Compound & Space group & Case & Method & Remark & Result \\
\hline
Mo$_2$W$_2$Ta$_3$P$_7$ & P3m1 & neutral $\mathrm{B_{i}}$ center, 42-atom cell & LDA & - & density of states within about 0.4 eV of the Fermi level 0.392 states/eV per atom \\
Al$_2$GaFe$_5$ & I4/mmm & neutral $\mathrm{Va_{Al}}$ center, 32-atom cell & HSE & - & density of states within about 0.4 eV of the Fermi level 0.309 states/eV per atom; spin polarisation near the Fermi level -28.73 %; net spin moment of the cell 50.88 μB; largest spin moment on one atom 2.936 μB \\
SnBa$_3$N & P6$_3$/mmc & - & GGA-PBEsol & - & density of states within about 0.4 eV of the Fermi level 0.807 states/eV per atom \\
Mo6CoIr & Pm-3 & - & r²SCAN & - & density of states within about 0.4 eV of the Fermi level 0.945 states/eV per atom; spin polarisation near the Fermi level -8.38 %; largest spin moment on one atom 1.815 μB; energy of mixing from Mo3Ir and Mo3Co in the Pm-3n structure -0.727 meV/atom \\
Al$_3$Zn$_4$ & P6$_3$/m & - & GGA-PBEsol & - & density of states within about 0.4 eV of the Fermi level 0.338 states/eV per atom \\
Fe$_2$CrCSn & P4/mmm & - & BEEF-vdW & - & density of states within about 0.4 eV of the Fermi level 0.842 states/eV per atom; spin polarisation near the Fermi level -22.64 %; largest spin moment on one atom 1.378 μB \\
MoNbTa$_6$ & Cmmm & neutral $\mathrm{C_{i}}$ center, 32-atom cell & r²SCAN+SOC & - & density of states within about 0.4 eV of the Fermi level 1.048 states/eV per atom \\
Ba3Ta2TiO9 & P-3m1 & - & HSE & - & density of states within about 0.4 eV of the Fermi level 0.207 states/eV per atom; energy of mixing from BaTiO3 and BaTaO3 in the Pm-3m structure -34.71 meV/atom \\
Nb$_5$Se$_4$ & I4/m & $\mathrm{Mo_{Nb}}$ center (7-fold site), 1 in 15 & WC & - & density of states within about 0.4 eV of the Fermi level 0.588 states/eV per atom \\
Zn$_4$AuAgZr$_2$ & Amm2 & - & SG4 & - & density of states within about 0.4 eV of the Fermi level 0.495 states/eV per atom \\
iridium monoboride & Cmcm & - & r²SCAN & - & density of states within about 0.4 eV of the Fermi level 0.131 states/eV per atom \\
Ta2Nb4As3P3 & Cm & neutral Ta vacancy (next to 2 As and 4 P), 36-atom cell & HSE & - & density of states within about 0.4 eV of the Fermi level 0.275 states/eV per atom \\
SrPdTe & P-6m2 & neutral Te vacancy (site 2 of 2), 36-atom cell & BEEF-vdW & - & density of states within about 0.4 eV of the Fermi level 0.127 states/eV per atom \\
RhPtCu2 & P4/mmm & - & HSE & - & density of states within about 0.4 eV of the Fermi level 0.906 states/eV per atom \\
Ca$_4$Sr$_4$Ba$_5$ & P$\bar{1}$ & $\mathrm{Y_{Sr}}$ center, 1 in 8 & GGA-PBEsol & - & density of states within about 0.4 eV of the Fermi level 1.423 states/eV per atom \\
Ni$_2$FeGeO$_6$ & R3 & $\mathrm{Si_{Ge}}$ center, 1 in 4 & GGA-PBEsol & - & density of states within about 0.4 eV of the Fermi level 0.392 states/eV per atom; spin polarisation near the Fermi level -39.64 %; net spin moment of the cell 24 μB; largest spin moment on one atom 3.691 μB \\
Nb4WC2N3 & P3m1 & F substituting for C (site 1 of 2), 1 in 8 & r²SCAN+rVV10 & - & density of states within about 0.4 eV of the Fermi level 0.250 states/eV per atom \\
Pt5CuP & P4/mmm & neutral Cu-on-Pt antisite (11-fold site), 28-atom cell & r²SCAN & - & density of states within about 0.4 eV of the Fermi level 0.672 states/eV per atom \\
Ti$_3$Si & Cmcm & $\mathrm{Bi_{Si}}$ center, 1 in 8 & r²SCAN & doubtful: the cells may differ in a second way, such as a distortion that only some of them made, so their differences needn't come from the stated change & density of states within about 0.4 eV of the Fermi level 0.943 states/eV per atom \\
Sn$_2$Pt$_3$CoU$_4$ & Amm2 & - & rVV10 & doubtful & density of states within about 0.4 eV of the Fermi level 2.015 states/eV per atom; spin polarisation near the Fermi level 64.63 %; largest spin moment on one atom 1.897 μB \\
Zr6SiSb2 & P31m & - & HSE & - & density of states within about 0.4 eV of the Fermi level 0.385 states/eV per atom \\
ordered Zr$_{0.5}$Ti$_{0.5}$Se$_2$ & P2/m & $\mathrm{Ge_{Se}}$ center (next to 2 Ti and 1 Zr), 1 in 16 & r²SCAN+D3(BJ) & - & density of states within about 0.4 eV of the Fermi level 0.334 states/eV per atom \\
HfScN$_2$ & P4/mmm & vanadium substitutional on Hf, 1 in 8 & GGA-PBEsol & - & density of states within about 0.4 eV of the Fermi level 0.244 states/eV per atom; spin polarisation near the Fermi level 10.29 %; net spin moment of the cell 1.451 μB; largest spin moment on one atom 1.087 μB \\
Hf2Pt9In & P4/mmm & - & GGA-PBEsol & - & density of states within about 0.4 eV of the Fermi level 0.394 states/eV per atom \\
Sc10Sb3Te3 & P-62m & I substituting for Te, 1 in 6 & r²SCAN & - & density of states within about 0.4 eV of the Fermi level 0.762 states/eV per atom \\
Ti2Co4GaAl & P4/mmm & Pb substituting for Al, 1 in 4 & BEEF-vdW & - & density of states within about 0.4 eV of the Fermi level 0.503 states/eV per atom; spin polarisation near the Fermi level 52.30 %; net spin moment of the cell 9.005 μB; largest spin moment on one atom 0.786 μB \\
theta-CuGa2 & P4/mmm & Zn substituting for Cu, 1 in 8 & WC & - & density of states within about 0.4 eV of the Fermi level 0.266 states/eV per atom \\
LaY3Po4 & Pm-3m & Bi substituting for Po (next to 2 La and 4 Y), 1 in 16 & GGA-PBEsol & - & density of states within about 0.4 eV of the Fermi level 0.702 states/eV per atom \\
CoTaP & Pnma & - & r²SCAN & - & density of states within about 0.4 eV of the Fermi level 0.646 states/eV per atom \\
Al$_8$HfSc$_3$ & P3m1 & neutral $\mathrm{C_{i}}$ center, 36-atom cell & HSE & - & density of states within about 0.4 eV of the Fermi level 0.365 states/eV per atom \\
In$_3$Sc$_4$Mg & Pmma & $\mathrm{Zr_{Sc}}$ center (site 2 of 2), 1 in 16 & GGA-PBEsol & - & density of states within about 0.4 eV of the Fermi level 0.832 states/eV per atom \\
SrCuSi3 & I4mm & As substituting for Si (5-fold site), 1 in 27 & HSE & - & density of states within about 0.4 eV of the Fermi level 0.194 states/eV per atom \\